a freestanding (010)-oriented HfO2 thin film 6 cation layers thick, cut from the ferroelectric orthorhombic Pca2_1 phase (P ∥ c, 3 H2O(ads) per face, 26 Å² cell) was studied in one-shot HSE06 on r2SCAN+rVV10 orbitals and geometries (remark: not checked against measurements), where its E_rel w.r.t. monoclinic P21/c bulk and H2O(g) at 0 K equals -19.2 meV per cation and its E_rel of the parent crystal (reference: bulk monoclinic P21/c) equals 71.9 meV per cation.

Within RPBE//rev-vdW-DF2, the reaction Ru(MeCp)* + O* → Ru* + cyclo[C(CH3)(O)CHCHCHCH]* on Ru(0001) (remark: only an estimate, as no saddle converged) is found to have a transition-state energy relative to the separately adsorbed reactants of 2.45 eV.